{"formula": "Pd5Ag2S", "sg": "I4mm, tetragonal", "xc": "GGA-PBEsol", "remark": "without LO-TO splitting", "top optical phonon [cm⁻¹]": 351}
{"formula": "AuPbSeF", "sg": "P4/nmm, tetragonal", "xc": "r²SCAN", "remark": "without LO-TO splitting", "top optical phonon [cm⁻¹]": 246}
{"formula": "MgPt5Al4", "sg": "P4/mmm, tetragonal", "xc": "r²SCAN", "remark": "without LO-TO splitting", "top optical phonon [cm⁻¹]": 337}
{"formula": "Ba3CaTa4Ir4", "sg": "I4mm", "xc": "PET-MAD-S 1.6 (machine-learned potential)", "remark": "without LO-TO splitting", "top optical phonon [cm⁻¹]": 222}
{"formula": "MgCoNi3O8", "sg": "R-3m, rhombohedral", "xc": "r²SCAN", "remark": "without LO-TO splitting", "top optical phonon [cm⁻¹]": 647}
{"formula": "TiAl2Pt", "sg": "P4/mmm, tetragonal", "xc": "PET-OMat-S (machine-learned potential)", "remark": "without LO-TO splitting", "top optical phonon [cm⁻¹]": 372}
{"formula": "Fe7Co5PdNi", "sg": "P4mm", "xc": "EAM (force field)", "remark": "doubtful: it relaxed to a cell whose proportions differ from the given one's by over 8%; without LO-TO splitting", "top optical phonon [cm⁻¹]": 284}
{"formula": "Y2PdAg", "sg": "Fm-3m", "xc": "PET-OMat-S (machine-learned potential)", "remark": "without LO-TO splitting", "top optical phonon [cm⁻¹]": 156}
{"formula": "Mg2LuSbO6", "sg": "R3, rhombohedral", "xc": "GGA-PBEsol", "remark": "without LO-TO splitting", "top optical phonon [cm⁻¹]": 688}
{"formula": "CsNaO8BrCl", "sg": "R3m", "xc": "MACE-MPA-0+D3(BJ) (machine-learned potential)", "remark": "without LO-TO splitting", "top optical phonon [cm⁻¹]": 1063}
{"formula": "Mn7Pt", "sg": "P4/mmm, tetragonal", "xc": "SevenNet-0 (machine-learned potential)", "remark": "not the ground state; without LO-TO splitting", "top optical phonon [cm⁻¹]": 313}
{"formula": "CaCd3Se2Te2", "sg": "P3m1", "xc": "PET-MAD-S 1.6+D3(BJ) (machine-learned potential)", "remark": "without LO-TO splitting", "top optical phonon [cm⁻¹]": 238}
{"formula": "Cs2RhCl2Br4", "sg": "I4/mmm, tetragonal", "xc": "SevenNet-0 (machine-learned potential)", "remark": "without LO-TO splitting", "top optical phonon [cm⁻¹]": 302}
{"formula": "Ge4SeTe3", "sg": "Cm, monoclinic", "xc": "GGA-PBEsol", "remark": "without LO-TO splitting", "top optical phonon [cm⁻¹]": 180}
{"formula": "Cu3S2Se", "sg": "R3m, rhombohedral", "xc": "PET-OMat-S (machine-learned potential)", "remark": "without LO-TO splitting", "top optical phonon [cm⁻¹]": 311}
{"formula": "Ti2NbMo3", "sg": "R-3m, rhombohedral", "xc": "HSE06", "remark": "without LO-TO splitting", "top optical phonon [cm⁻¹]": 361}
{"formula": "AuNa2AsS4", "sg": "Pmn21, orthorhombic", "xc": "PET-OMat-S (machine-learned potential)", "remark": "without LO-TO splitting", "top optical phonon [cm⁻¹]": 420}
{"formula": "Zr3Br2Cl4", "sg": "P3m1, trigonal", "xc": "SevenNet-0+D3(BJ) (machine-learned potential)", "remark": "without LO-TO splitting", "top optical phonon [cm⁻¹]": 274}
{"formula": "Hf2Pd2GaBi", "sg": "P-4m2, tetragonal", "xc": "vdW-DF3-opt1", "remark": "without LO-TO splitting", "top optical phonon [cm⁻¹]": 192}
{"formula": "Y3PdZn2Al3", "sg": "P-62m, hexagonal", "xc": "SevenNet-l3i5 (machine-learned potential)", "remark": "without LO-TO splitting", "top optical phonon [cm⁻¹]": 279}
{"formula": "RhGa2", "sg": "Fm-3m, cubic", "xc": "LDA", "remark": "without LO-TO splitting", "top optical phonon [cm⁻¹]": 192}
{"formula": "Cu5Co7", "sg": "P3m1", "xc": "PET-OMat-S (machine-learned potential)", "remark": "without LO-TO splitting", "top optical phonon [cm⁻¹]": 273}
{"formula": "SnTe2", "sg": "P-3m1", "xc": "rev-vdW-DF2", "remark": "without LO-TO splitting", "top optical phonon [cm⁻¹]": 139}
{"formula": "COTe", "sg": "R3m, rhombohedral", "case": "[11-20] axis strained by +2%, remaining dimensions unchanged", "xc": "r2SCAN+D3(BJ)", "remark": "doubtful: the differences between the cells may be largely numerical noise or rounding; without LO-TO splitting", "top optical phonon [cm⁻¹]": 1976}